formula & space group & case & method & remark & result \\
\hline
monoclinic hafnia & P21/c & Li–Sr defect pair (Li(i)–Sr(Hf)), spin state with total moment 1 μB for defect charge 0 and 0 μB for defect charge -1, metastable form of the defect at charge -1 & DD-r2SCAN & one charge is never the lowest (negative U); the host also self-traps holes; such values missed their lab check & vertical optical transition energy for hole ionization at q = 0 3.13 eV \\
α-cristobalite SiO2(101) with 4.9 single silanols per nm² & - & band of the O-H stretch of OH bonded to Si (one mode per cell) at the reacting site before the step O-Ru(C5H5)* + HCOOH → O-Ru(O2CH)* + CpH (earlier: RuCp2 binds at O-H and loses Cp as CpH), 1.6 nm² cell & r2SCAN+rVV10 & - & mean bond distance of the stretching bonds 0.964 Å; longitudinal Cartesian force constant between the bonded atoms 49.0 eV/Å² \\